r2SCAN run on amorphous In-Ga-Zn-O (In:Ga:Zn = 1:4:1), O atom (bonded to 1 In and 2 Ga; to 1 In and 3 Ga without the defect; 2.55 Å from the defect) at an O vacancy holding two H (charge 0; as two H on metals; the missing O was bonded to 3 Ga; nearest metals Ga at 1.8 Å, Ga at 2.0 Å, Ga at 2.4 Å, Ga at 2.8 Å and Zn at 3.2 Å) (remark: not checked against measurements; a learned potential made the glass; with the core hole its sign may differ) finished: initial-state O 1s binding-energy shift (relative to its element's mean in the defect-free film) = 0.36 eV, initial-state O 1s binding-energy shift (relative to the same atom without the defect) = -0.14 eV